Calculated properties

r²SCAN+rVV10 gives Mg-site Pb in cubic MgRbCl$_3$ (1 of 7 replaced) a substitution energy of 3.1 eV. r²SCAN gives Sn-site Ti in trigonal SnIr (P$\bar{3}$m1, #164) (1 of 18 replaced) a substitution energy of -0.3 eV. r²SCAN gives Sn-site Au in LiNbO3-type SnZnO$_3$ (1 of 8 replaced) a substitution energy of 6.9 eV. HSE gives Co substituting for Ge in orthorhombic MgGeN2 (Pna21) (1 in 8) a substitution energy of 3.0 eV. LDA gives Co-site Ru in tetragonal Ga$_6$CoBa (P4/mmm, #123) (1 of 4 replaced) (remark: doubtful: it includes the strain energy of another functional's geometry) a substitution energy of 0.2 eV. r²SCAN gives Ti-site Zr in rhombohedral TiMgF$_6$ (R$\bar{3}$, #148) (1 of 4 replaced) a substitution energy of -1.6 eV. GGA-PBEsol gives Gd substituting for Ta in Ta2O5 (Cmmm) (1 in 12) a substitution energy of 3.8 eV. HSE gives Pt-site Ir in CaF2-type Al$_2$Pt (1 of 8 replaced) a substitution energy of 0.6 eV. r²SCAN-L gives S-site Se (site 2 of 2) in orthorhombic Cd$_2$MgS$_3$ (Immm, #71) (1 of 15 replaced) (remark: doubtful: it includes the strain energy of another functional's geometry) a substitution energy of 0.3 eV. HSE gives Sc substituting for La in Rb2LaOsO6 (Fm-3m) (1 in 4) a substitution energy of 1.0 eV. r²SCAN+SOC predicts that Ag-site Pb in rhombohedral AlCu$_5$AgPt (R3m, #160) (1 of 4 replaced) (remark: doubtful: it includes the strain energy of another functional's geometry) has a substitution energy of 0.7 eV. r²SCAN+rVV10 gives Sn substituting for Fe in Rh2O3(II)-type Fe2O3 (Pbcn) (1 in 16) (remark: doubtful: it includes the strain energy of another functional's geometry) a substitution energy of 0.2 eV. HSE predicts that Sc-site Nb (8-fold site) in hexagonal Sc$_5$Si$_3$ (P6$_3$/mcm, #193) (1 of 30 replaced) has a substitution energy of 0.4 eV. r²SCAN predicts that Cu-site Zn in cubic CuCoTi$_2$ (Fm$\bar{3}$m, #225) (1 of 8 replaced) has a substitution energy of -0.1 eV. GGA-PBEsol gives Cu substituting for Te in alpha-TeO2 (P41212) (1 in 16) a substitution energy of 3.5 eV. r²SCAN+rVV10 gives Ge-site Cr in MgAgAs-type PtTiGe (1 of 8 replaced) a substitution energy of 3.2 eV. r²SCAN+SOC gives In-site Ge (site 1 of 3) in tetragonal In$_6$Ir (P4/mmm, #123) (1 of 24 replaced) (remark: doubtful: it includes the strain energy of another functional's geometry) a substitution energy of 0.3 eV. PET-OMat-S (machine-learned potential) predicts that Mo-site W in hexagonal MoZrHfN$_3$ (P6$_3$mc, #186) (1 of 8 replaced) has a substitution energy of 0.2 eV. rVV10 gives Sn-site Bi in monoclinic Nb$_2$TiSnS$_8$ (C2, #5) (1 of 4 replaced) a substitution energy of 0.5 eV. GGA-PBEsol predicts that O-site F (site 5 of 6) in triclinic TiHf$_3$Sr$_4$O$_{12}$ (P$\bar{1}$, #2) (1 of 24 replaced) has a substitution energy of 0.5 eV. GGA-PBEsol gives C-site P (next to 4 Ge) in monoclinic Ge$_6$Si$_5$C$_3$ (Cm, #8) (1 of 6 replaced) a substitution energy of -1.4 eV. HSE gives N-site F in hexagonal WNb$_2$CN$_2$ (P$\bar{6}$m2, #187) (1 of 8 replaced) a substitution energy of 2.1 eV. BEEF-vdW predicts that Sn-site Te in 4H-SnS$_2$ (1 of 18 replaced) has a substitution energy of 1.5 eV. PET-OMat-S+D3(BJ) (machine-learned potential) gives Zn-site Li (site 1 of 5) in monoclinic Zn$_5$MgSSe$_5$ (Cm, #8) (1 of 15 replaced) a substitution energy of -0.4 eV. SevenNet-l3i5 (machine-learned potential) gives Se-site Br (next to 1 Ag, 2 Al and 1 Sn) in orthorhombic SnAlAgSe$_4$ (Imma, #74) (1 of 16 replaced) a substitution energy of -0.6 eV. r²SCAN+SOC gives Sn-site Au in cubic SnNb$_3$ (1 of 8 replaced) a substitution energy of 0.5 eV. HSE predicts that Si-site In in tetragonal ThSiSe (I4/mmm, #139) (1 of 10 replaced) (remark: doubtful) has a substitution energy of 0.5 eV. GGA-PBEsol gives Sn substituting for Ge in L12 Ni3Ge (Pm-3m) (1 in 8) a substitution energy of 0.7 eV. LDA gives Zr substituting for V in V4Cr3Ir (P4/mmm) (1 in 16) (remark: doubtful: it includes the strain energy of another functional's geometry) a substitution energy of 1.2 eV. r²SCAN gives Ta-site Ti in rhombohedral TaLa$_2$KO$_6$ (R3, #146) (1 of 4 replaced) a substitution energy of 2.6 eV. r²SCAN gives Pb substituting for Sn (site 2 of 3) in La2Ni3IrSn4 (C222) (1 in 12) a substitution energy of 0.7 eV. GGA-PBEsol gives a Sn substitutional in bcc Au (1 of 54 replaced) a substitution energy of -0.2 eV.